Simulation summary

| compound | space group | case | method | remark | result |
|---|---|---|---|---|---|
| clean Ti(0001) | - | C atom (in C3H7O; bonded to 3 H and C; one of 2 alike) of reacted iPrOH (split into C3H7O (on Ti) and H (on Ti)), θ = 0.84 nm⁻² | r²SCAN on r²SCAN+rVV10 geometries | other products may be lower | atoms-in-molecules (AIM) charge on C in the ground state -0.01 e; Q_Bader of C (final state, incl. core-hole charge) -1.16 e; change in adsorbate Bader electron population from the ground state to the core-hole state (overestimates electron transfer) 0.36; spread of initial-state C 1s binding-energy shifts over like sites (maximum minus minimum) 0.15 eV |
| clean c-TaN(100) with a distorted structure | - | C atom (bonded to 2 H and 2 C; 3.0 Å above the adsorbate-free surface's top heavy atom) of intact adsorbed BuSH, θ = 0.65 nm⁻² | r²SCAN on r²SCAN+rVV10 geometries | the thin slab distorts; the surface is metastable, as it has a lower form; the hole is probably overscreened in this small cell | Q_Bader of C (final state, incl. core-hole charge) -1.08 e; change in adsorbate Bader electron population from the ground state to the core-hole state (overestimates electron transfer) 0.44 |
| Ru(0001) with a quarter monolayer of atomic oxygen adsorbed at hcp hollows in a (2×2) arrangement | - | C atom (in C2H5Zn; bonded to 2 H, C and Zn) of reacted ZnEt2 (split into C2H5Zn (on Ru) and C2H5 (on Ru)), θ = 0.57 nm⁻² | r²SCAN on r²SCAN+rVV10 geometries | other products may be lower | atoms-in-molecules (AIM) charge on C in the ground state -0.29 e; Q_Bader of C (final state, incl. core-hole charge) -1.11 e; change in adsorbate Bader electron population from the ground state to the core-hole state (overestimates electron transfer) 0.58 |
| clean α-Al2O3(0001) | - | C atom (bonded to 3 H and C) of intact adsorbed HNEtMe, θ = 0.73 nm⁻² | r²SCAN on r²SCAN+rVV10 geometries | - | atoms-in-molecules (AIM) charge on C in the ground state -0.02 e; Q_Bader of C (final state, incl. core-hole charge) -1.13 e; change in adsorbate Bader electron population from the ground state to the core-hole state (overestimates electron transfer) 0.07 |
| partially F-terminated AlN(0001) (three F to every four top Al atoms) | - | C atom (in C2H6In; bonded to 3 H and In) of reacted InMe3 (split into C2H6In (on Al and F) and CH3 (on Al)), θ = 1.00 nm⁻² | r²SCAN on r²SCAN+rVV10 geometries | the slab has an unscreened polarization field; other products may be lower | atoms-in-molecules (AIM) charge on C in the ground state -0.39 e; Q_Bader of C (final state, incl. core-hole charge) -1.21 e; change in adsorbate Bader electron population from the ground state to the core-hole state (overestimates electron transfer) 0.13 |
| bare β-Si3N4(0001) | - | C atom (in C8H12Pt; bonded to 3 C) of reacted Pt(MeCp)Me3 (split into C9H15Pt (on N and Si) and H (on N)), coverage 0.67 per nm² | r²SCAN on r²SCAN+rVV10 geometries | the surface is metastable, as it has a lower form; other products may be lower; less sure, as electrons probably drifted into a level that the hole pulls down | Q_Bader of C (final state, incl. core-hole charge) -1.17 e; change in adsorbate Bader electron population from the ground state to the core-hole state (overestimates electron transfer) 0.32 |
| hydroxylated (-111) face of monoclinic-phase ZrO2 bearing 4.5 bridging OH groups per square nanometer | - | C atom (in C16H41HfN4; bonded to 3 H and C; one of 8 alike) of reacted Hf(NEt2)4 (turned into C16H41HfN4 (with H from the slab, on O)), θ = 0.56 nm⁻² | r²SCAN on r²SCAN+rVV10 geometries | other products may be lower | atoms-in-molecules (AIM) charge on C in the ground state 0.02 e; Q_Bader of C (final state, incl. core-hole charge) -1.09 e; change in adsorbate Bader electron population from the ground state to the core-hole state (overestimates electron transfer) 0.07; spread of initial-state C 1s binding-energy shifts over like sites (maximum minus minimum) 0.56 eV |
| 4H-SiC | P63mc | Au on Si's site, 4H polytype, charge -3, on the Si site with 4 C at 1.89 to 1.90 Å | DFT-r2SCAN | - | C Bader charge averaged over 4 atoms located 2.2 Å from the center of the defect -2.49 e; Si Bader charge averaged over 11 atoms located 3.1 Å from the center of the defect 2.74 e |